Calculated properties

* CuAuPd4, (110) slab, thickness: approx. 12 Å: optPBE-vdW density of states within about 0.2 eV of the Fermi energy 1.328 states/eV per atom
* Cu3Ni3Ti2 (No. 155), (10-10) slab, film thickness 3.9 Å: DFT-PBEsol work function Φ 4.1 eV